1. InSc₂S₄(310) surface (space group Fd3̄m): r²SCAN work function Φ 4.11 eV
2. wurtzite-derived Mg₂PN₃: r²SCAN (remark: no self-trapped carrier was found) self-trapping energy EST of a hole 0.00 eV
3. In₃₁LuSe₃₂S₁₆ (space group Cm): HSEsol calculated VBM–CBM gap 2.33 eV
4. o-Ni₄B₃(001) surface, spin-restricted: r²SCAN surface energy γ 2.48 J/m^2
5. ordered Mg₁.₅Cd₀.₅Au (space group P3̄m1): r²SCAN cell volume per atom 18.5 Å³/atom
6. Sn₇Fe₈La₈Ca₈GeO₄₈ (space group P1): r2SCAN+U net spin moment 0.00 μ_B/atom
7. Ti₂HfN(100) surface (space group Cmmm): the study of adsorption in HSE06 (starting from r2SCAN's structures) H adsorption energy (HSE06) -1.28 eV, N adsorption energy (HSE06) -2.90 eV, E_ads(H) − E_ads(N) (HSE06) 1.623 eV
8. Al₂Ag₄Y (space group I4/mmm), neutral Y monovacancy: r2SCAN with the RPA's correction RPA-corrected E_f(V_Y) 2.80 eV
9. Pt₃B₂ (space group R3̄c): r²SCAN cell volume per atom 12.3 Å³/atom
10. Ag₂Te₂Se(201̄) surface (space group R3̄m): r2SCAN+rVV10 surface energy γ 0.38 J/m^2
11. YRb₃O₃(111̄) surface (space group C2/m): r²SCAN surface energy γ 0.28 J/m^2
12. In₅La₃O₁₂ (space group Ia3̄d): HSE06 formation enthalpy -2.33 eV per atom
13. WMnYRbO₆ (space group P2₁): r2SCAN+U shear modulus 36 GPa, elastic modulus (E) 92 GPa
14. Zn₂AuGd (space group Cmcm): PBEsol calculated density 10.85 g/cm^3, E_compound − E_competing phases 7 meV per atom, total density of states (TDOS) at EF 0.66 per eV per atom
15. La₂C₂Te(311̄) surface (space group C2/c): r2SCAN+rVV10 work function Φ 2.79 eV
16. Bi₂OSe₂(001) surface (space group P4/nmm): r2SCAN+rVV10 electron affinity (semilocal DFT) 4.59 eV, semilocal ionisation potential IP = E_vac − EV 5.55 eV